{"formula": "Ba₀.₉Ca₀.₁MoO₄", "sg": "I4₁/a, #88", "case": "random solid solution", "xc": "hybrid DFT (HSE06)", "computed SOC-corrected band gap [eV]": 5.47, "computed band gap bowing parameter [eV]": 0.47}
{"formula": "MoSe0.222S1.778", "sg": "P63/mmc", "case": "random alloy", "xc": "hybrid DFT (HSE06)", "computed SOC-corrected band gap [eV]": 1.47, "smallest direct gap among the calculated k-points [eV]": 2.13, "computed band gap bowing parameter [eV]": 0.02}